[ωB97X-D3(BJ)] gaseous WHEt5⁺, doublet, rearranged, cation of: pentaethylhydridotungsten: minimum internuclear distance r_min(W–C) = 2.034 angstrom